DFT results

## a 3-atom Co cluster on α-cristobalite SiO2(101) with 2.4 OSiMe3 and 2.4 OH per nm², unreacted with the surface
rev-vdW-DF2 results
remark: the same calculation in r2SCAN+rVV10 missed its lab check; may include a change of the surface itself; an atom lies within the surface; rests on an intact structure that is metastable against reacting with the surface; the flat form isn't level
E_upright/heaped − E_flat: 0.13 eV

## cubic trinickel silicide in Pm-3m, migration of the indium interstitial
r2SCAN results
Bader atomic charge of indium in the transition-state configuration: 0.28 e
μ(In) at the transition state: 0 μ_B
relaxation volume at the saddle point: 33.0 Å3
shortest In-Ni interatomic distance at the saddle point: 2.25 Å
shortest In-Si interatomic distance at the saddle point: 2.42 Å